trigonal CsCaSbCl6(11-20) (space group P312), 10.5 Å film by HSE12 => electron affinity (EA) 3.05 eV
Ga2PAs, (110) film, about 10 Å thick, with N for the outermost As by LDA (remark: doubtful: the cells may differ in a second way, such as a distortion that only some of them made, so their differences needn't come from the stated change) => electron affinity (EA) 4.76 eV
SrTaF7 (space group P21/m), (010) surface, 7.2 Å film by r2SCAN+rVV10+SOC => electron affinity (EA) 3.36 eV
Rb2ZrBr6, (111) slab, about 12 Å thick (on the ordered crystal's own axes) by r2SCAN => electron affinity (EA) 3.43 eV